Within optB88-vdW//rev-vdW-DF2, OH on the silicon-terminated (021) surface of C49-phase TiSi<sub>2</sub> (lattice parameters a < c < b) (remark: the same calculation in rev-vdW-DF2 missed its lab check) is found to have an E<sub>f</sub> (vs. H<sub>2</sub>O(g), H<sub>2</sub>(g)) of -1.37 eV.
CH3N(CH2)CH2CHN(C)CH3 adsorbed on Al/Co-terminated CoAl(110) was studied in rev-vdW-DF2 (remark: this method missed its lab check), where its formation energy (gas-phase references: CH<sub>4</sub>, NH<sub>3</sub>, H<sub>2</sub>) equals 5.72 eV.